DFT results

h-BN-like AlN with 8.33% In substitution on the cation sublattice, layers constrained to be planar (clamped to the wurtzite phase's (0001) plane at +3% biaxial strain, one quasi-random Al44In4N48 cell) was studied in HSE06 on r²SCAN+rVV10 geometries (remark: not checked against measurements), where its VBM relative to the wurtzite film's VBM (anion-aligned) equals 0.94 eV and its conduction band minimum relative to that of the wurtzite film, aligned at the anions equals 0.77 eV.
Within HSE06 on r²SCAN+rVV10 geometries, h-BN-like GaN with 25% Sc substitution on the cation sublattice, layers constrained to be planar (clamped to the wurtzite phase's (0001) plane at -3% biaxial strain, one quasi-random Ga36Sc12N48 cell) (remark: not checked against measurements) is found to have a VBM relative to the wurtzite film's VBM (anion-aligned) of 0.47 eV and a conduction band minimum relative to that of the wurtzite film, aligned at the anions of -0.36 eV.
layered hexagonal (held flat) GaN with Y on 16.7% of the cation sites (clamped to the wurtzite phase's (0001) plane at +3% biaxial strain, one quasi-random Ga40Y8N48 cell) was studied in HSE06 on r²SCAN+rVV10 geometries (remark: not checked against measurements), where its VBM relative to the wurtzite film's VBM (anion-aligned) equals 0.43 eV and its conduction band minimum relative to that of the wurtzite film, aligned at the anions equals 0.18 eV.
h-BN-like AlN with 25% Sc substitution on the cation sublattice, layers constrained to be planar (clamped to the wurtzite phase's (0001) plane at -2% biaxial strain, one quasi-random Al36Sc12N48 cell) was studied in HSE06 on r²SCAN+rVV10 geometries (remark: not checked against measurements), where its VBM relative to the wurtzite film's VBM (anion-aligned) equals 1.64 eV and its conduction band minimum relative to that of the wurtzite film, aligned at the anions equals -0.50 eV.
Within HSE06 on r²SCAN+rVV10 geometries, h-BN-like ZnO with 50% Mg substitution on the cation sublattice, layers constrained to be planar (clamped to the wurtzite phase's (0001) plane at +2% biaxial strain, one quasi-random Zn24Mg24O48 cell) (remark: not checked against measurements) is found to have a VBM relative to the wurtzite film's VBM (anion-aligned) of 0.28 eV and a conduction band minimum relative to that of the wurtzite film, aligned at the anions of 0.52 eV.
Within HSE06 on r²SCAN+rVV10 geometries, h-BN-like AlN with 8.33% B substitution on the cation sublattice, layers constrained to be planar (clamped to the wurtzite phase's (0001) plane at +1% biaxial strain, one quasi-random Al44B4N48 cell) (remark: not checked against measurements) is found to have a VBM relative to the wurtzite film's VBM (anion-aligned) of 1.05 eV and a conduction band minimum relative to that of the wurtzite film, aligned at the anions of 0.32 eV.
layered hexagonal (held flat) GaN with Gd on 8.33% of the cation sites (clamped to the wurtzite phase's (0001) plane at -3% biaxial strain, one quasi-random Ga44Gd4N48 cell) was studied in HSE06 on r²SCAN+rVV10 geometries (remark: not checked against measurements; 4f levels left out), where its VBM relative to the wurtzite film's VBM (anion-aligned) equals 0.24 eV and its conduction band minimum relative to that of the wurtzite film, aligned at the anions equals -0.66 eV.
Within HSE06 on r²SCAN+rVV10 geometries, h-BN-like AlN with 33.3% Gd substitution on the cation sublattice, layers constrained to be planar (clamped to the wurtzite phase's (0001) plane at +3% biaxial strain, one quasi-random Al32Gd16N48 cell) (remark: not checked against measurements; 4f levels left out) is found to have a VBM relative to the wurtzite film's VBM (anion-aligned) of 0.71 eV and a conduction band minimum relative to that of the wurtzite film, aligned at the anions of -0.37 eV.